Calculations on L10 PtCd with r2SCAN yield a maximum ρλ over the transport axes of 12.7 ×10⁻¹⁶ Ω m².
Calculations on monoclinic LiBe2AsH2 (#11) with r2SCAN yield a m_e* (14° from [101]) of 0.43 m0, an electron effective mass along b of 0.59 m0 and a m_e* (9° from [10−1]) of 0.69 m0.